Calculated properties

Task: estimate the r2SCAN-L result for Sn6O (P-31m).
Answer: calculated bandgap energy 0.00 eV